First-principles data

## HNMe2 adsorbed on Co(0001), with a full layer of H in fcc hollows, coverage 1.19 per nm², intact
rev-vdW-DF2 results
remark: not checked against measurements; at best metastable, as a reacted form is lower in r2SCAN+rVV10
adsorption energy (negative if bound): -0.44 eV

## Hacac(ads) on Rh(211), Hacac: acetylacetone (enol)
r²SCAN+rVV10//rev-vdW-DF2 results
remark: the same calculation in rev-vdW-DF2 missed its lab check; the slab's lower magnetic state isn't used
adsorption energy (negative if bound): -2.43 eV
formation energy (against CH4(g), H2O(g) and H2(g)): 3.59 eV

## C2H2 adsorbed on Ni-terminated δ-Ni2Si(100) (axes b < a < c)
r²SCAN+rVV10//rev-vdW-DF2 results
remark: the same calculation in rev-vdW-DF2 missed its lab check
adsorption energy (negative if bound): -2.37 eV
formation energy (against CH4(g) and H2(g)): 2.54 eV

## CF$_{3}$ on the bare copper (111) surface, non-dissociative adsorption, θ = 1.14 nm⁻²
rev-vdW-DF2 results
remark: the same calculation in r2SCAN+rVV10 missed its lab check
adsorption energy (negative if bound): -1.61 eV

## C2H2 adsorbed on Si-terminated HfSi(210) (axes b < c < a)
optB88-vdW//rev-vdW-DF2 results
remark: the same calculation in rev-vdW-DF2 missed its lab check
adsorption energy (negative if bound): -2.29 eV
formation energy (against CH4(g) and H2(g)): 2.14 eV

## AlMe2Cl adsorbed on a free monolayer of WSe2, non-dissociative adsorption, θ = 0.66 nm⁻²
RPA+rSE@PBEsol//r²SCAN+rVV10 results
remark: not checked against measurements; counts from the monomer, though the vapour can be largely dimers
adsorption energy (negative if bound): -0.56 eV

## MoO$_{2}$ on the (321) surface of molybdenum precovered with 16.2 silicon atoms per nm², 1.11 nm² of surface per periodic cell
r²SCAN+rVV10//rev-vdW-DF2 results
remark: the same calculation in rev-vdW-DF2 missed its lab check on clean surfaces; the surface itself rearranges
adsorption energy (negative if bound): -6.52 eV
change in adsorption energy from the clean surface (positive if weaker): 1.51 eV

## MeOH adsorbed on amorphous SiO2 with 4.1 OH per nm², coverage 0.69 per nm², intact
RPBE-D3//r²SCAN+rVV10 results
remark: the same calculation in r2SCAN+rVV10 missed its lab check; one small patch, and a learned potential made the glass; the surface is metastable, as it has a lower form
adsorption energy (negative if bound): -0.80 eV